Simulation summary

Task: estimate the DFT (PBEsol) result for orthorhombic TaNbNiAl5 (space group Pmm2, #25).
Answer: E_form -0.3 eV atom⁻¹

Task: estimate the DFT (PBEsol) result for monoclinic Rh2Pt5 (space group C2/m, #12).
Answer: E_form 0.0 eV atom⁻¹

Q: What does r2SCAN meta-GGA give for tetragonal Ca3Sn2O7 (space group I4/mmm, #139)?
A: The E_form is -2.5 eV atom⁻¹.

Q: What does PET-OMat-S (machine-learned potential) give for monoclinic Sr2CaMgCu4P4 (space group C2/m, #12)?
A: The E_form is -0.7 eV atom⁻¹.

Task: estimate the r2SCAN meta-GGA result for monoclinic CsZnAlP2 (space group C2/m, #12).
Answer: E_form -0.6 eV atom⁻¹

Task: estimate the r2SCAN meta-GGA result for trigonal Ga2Sc4N3P3 (space group P3m1, #156).
Answer: E_form -1.0 eV atom⁻¹

Q: What does SevenNet-0 (machine-learned potential) give for tetragonal Hg2Zn5S7 (space group I-4m2, #119)?
A: The E_form is -0.6 eV atom⁻¹.

Task: estimate the DFT (PBEsol) result for monoclinic Ca3Tl4Al2 (space group C2/m, #12).
Answer: E_form -0.3 eV atom⁻¹

Task: estimate the r2SCAN meta-GGA result for tetragonal Cd5OTe4 (space group I-4m2, #119).
Answer: E_form -0.6 eV atom⁻¹

Q: What does r2SCAN meta-GGA give for PbZn4Te5 (space group I4/mmm)?
A: The E_form is -0.2 eV atom⁻¹.

Task: estimate the DFT (PBEsol) result for cubic Zr6AlSnC2 (space group Fm-3m, #225).
Answer: E_form -0.6 eV atom⁻¹

Task: estimate the r2SCAN meta-GGA result for orthorhombic Ni2Rh2Al5Si3 (space group Fmm2, #42).
Answer: E_form -0.6 eV atom⁻¹